Calculated properties

According to transition-state theory on PBE0-D3(BJ)//ωB97M-V, the gas-phase reaction TaH5 + NH3 → TaH4(NH2) + H2 (remark: not checked against measurements; the reactants first form a complex; the barrier from the reactants' complex may be much higher) has a common logarithm of the pseudo-unimolecular rate constant in s⁻¹ at 400 °C with the co-reactant at 100 Pa of 6.5. According to transition-state theory on PBE0-D3(BJ), the gas-phase reaction LaCp3 + NH3 → LaCp2(NH2) + CpH (remark: not checked against measurements; the saddle lies below the separated products; the barrier from the reactants' complex may be much higher) has a common logarithm of the pseudo-unimolecular rate constant in s⁻¹ at 200 °C with the co-reactant at 100 Pa of -6.2, a common logarithm of the pseudo-unimolecular rate constant in s⁻¹ at 300 °C with the co-reactant at 100 Pa of -4.6 and a common logarithm of the pseudo-unimolecular rate constant in s⁻¹ at 400 °C with the co-reactant at 100 Pa of -3.4. According to transition-state theory on ωB97M(2)//PBE0-D3(BJ), the gas-phase reaction Zn(NEtMe)2 + H2S → Zn(NEtMe)(SH) + HNEtMe (remark: not checked against measurements; the reactants first form a complex; the barrier from the reactants' complex may be much higher) has a common logarithm of the pseudo-unimolecular rate constant in s⁻¹ at 200 °C with the co-reactant at 100 Pa of 3.0, a common logarithm of the pseudo-unimolecular rate constant in s⁻¹ at 300 °C with the co-reactant at 100 Pa of 2.9 and a common logarithm of the pseudo-unimolecular rate constant in s⁻¹ at 400 °C with the co-reactant at 100 Pa of 2.8. According to transition-state theory on CCSD(T)//PBE0-D3(BJ), the gas-phase reaction TiCp(OMe)3 + SiH4 → TiCpH(OMe)2 + SiH3(OMe) (remark: not checked against measurements) has a common logarithm of the pseudo-unimolecular rate constant in s⁻¹ at 200 °C with the co-reactant at 100 Pa of -3.9, a common logarithm of the pseudo-unimolecular rate constant in s⁻¹ at 300 °C with the co-reactant at 100 Pa of -3.0 and a common logarithm of the pseudo-unimolecular rate constant in s⁻¹ at 400 °C with the co-reactant at 100 Pa of -2.3. At the transition-state theory on ωB97M(2)//PBE0-D3(BJ) level, the gas-phase reaction NiF2 + SiH4 → NiHF + SiH3F (remark: not checked against measurements; oxidative addition wasn't searched) shows a common logarithm of the pseudo-unimolecular rate constant in s⁻¹ at 200 °C with the co-reactant at 100 Pa of 3.2, a common logarithm of the pseudo-unimolecular rate constant in s⁻¹ at 300 °C with the co-reactant at 100 Pa of 3.4 and a common logarithm of the pseudo-unimolecular rate constant in s⁻¹ at 400 °C with the co-reactant at 100 Pa of 3.5. At the transition-state theory on CCSD(T)//PBE0-D3(BJ) level, the gas-phase reaction AlF3 + H2O → AlF2(OH) + HF (remark: not checked against measurements; the saddle lies below the separated products; the barrier from the reactants' complex may be much higher) shows a common logarithm of the pseudo-unimolecular rate constant in s⁻¹ at 200 °C with the co-reactant at 100 Pa of 1.7, a common logarithm of the pseudo-unimolecular rate constant in s⁻¹ at 300 °C with the co-reactant at 100 Pa of 2.0 and a common logarithm of the pseudo-unimolecular rate constant in s⁻¹ at 400 °C with the co-reactant at 100 Pa of 2.3. According to transition-state theory on r2SCAN-D4//PBE0-D3(BJ), the gas-phase reaction P(NEtMe)3 + H2O → P(NEtMe)2(OH) + HNEtMe (remark: not checked against measurements; the barrier from the reactants' complex may be much higher) has a common logarithm of the pseudo-unimolecular rate constant in s⁻¹ at 200 °C with the co-reactant at 100 Pa of -11.4, a common logarithm of the pseudo-unimolecular rate constant in s⁻¹ at 300 °C with the co-reactant at 100 Pa of -9.1 and a common logarithm of the pseudo-unimolecular rate constant in s⁻¹ at 400 °C with the co-reactant at 100 Pa of -7.5. At the transition-state theory on PBE0-D3(BJ) level, the gas-phase reaction Ti(NEt2)4 + H2O → Ti(NEt2)3(OH) + HNEt2 (remark: not checked against measurements; the barrier from the reactants' complex may be much higher) shows a common logarithm of the pseudo-unimolecular rate constant in s⁻¹ at 200 °C with the co-reactant at 100 Pa of 0.1, a common logarithm of the pseudo-unimolecular rate constant in s⁻¹ at 300 °C with the co-reactant at 100 Pa of 0.3 and a common logarithm of the pseudo-unimolecular rate constant in s⁻¹ at 400 °C with the co-reactant at 100 Pa of 0.5. At the transition-state theory on CCSD(T)//PBE0-D3(BJ) level, the gas-phase reaction TiI4 + H2O → TiI3(OH) + HI (remark: not checked against measurements; the barrier from the reactants' complex may be much higher) shows a common logarithm of the pseudo-unimolecular rate constant in s⁻¹ at 200 °C with the co-reactant at 100 Pa of -2.1, a common logarithm of the pseudo-unimolecular rate constant in s⁻¹ at 300 °C with the co-reactant at 100 Pa of -1.1 and a common logarithm of the pseudo-unimolecular rate constant in s⁻¹ at 400 °C with the co-reactant at 100 Pa of -0.3. At the transition-state theory on r2SCAN-D4//PBE0-D3(BJ) level, the gas-phase reaction TiF4 + SiH4 → TiHF3 + SiH3F (remark: not checked against measurements) shows a common logarithm of the pseudo-unimolecular rate constant in s⁻¹ at 200 °C with the co-reactant at 100 Pa of -7.8, a common logarithm of the pseudo-unimolecular rate constant in s⁻¹ at 300 °C with the co-reactant at 100 Pa of -5.8 and a common logarithm of the pseudo-unimolecular rate constant in s⁻¹ at 400 °C with the co-reactant at 100 Pa of -4.4. At the transition-state theory on ωB97M-V//PBE0-D3(BJ) level, the gas-phase reaction Y(OMe)3 + H2O → Y(OH)(OMe)2 + MeOH (remark: not checked against measurements; the saddle lies below the separated products; the reactants first form a complex; the barrier from the reactants' complex may be much higher; at the collision or kT/h limit) shows a common logarithm of the pseudo-unimolecular rate constant in s⁻¹ at 300 °C with the co-reactant at 100 Pa of 6.9 and a common logarithm of the pseudo-unimolecular rate constant in s⁻¹ at 400 °C with the co-reactant at 100 Pa of 6.9. At the transition-state theory on r2SCAN-D4//PBE0-D3(BJ) level, the gas-phase reaction LiCp + H2O → Li(OH) + CpH (remark: not checked against measurements; the saddle lies below the separated products; the barrier from the reactants' complex may be much higher) shows a common logarithm of the pseudo-unimolecular rate constant in s⁻¹ at 200 °C with the co-reactant at 100 Pa of -1.4, a common logarithm of the pseudo-unimolecular rate constant in s⁻¹ at 300 °C with the co-reactant at 100 Pa of 0.2 and a common logarithm of the pseudo-unimolecular rate constant in s⁻¹ at 400 °C with the co-reactant at 100 Pa of 1.4.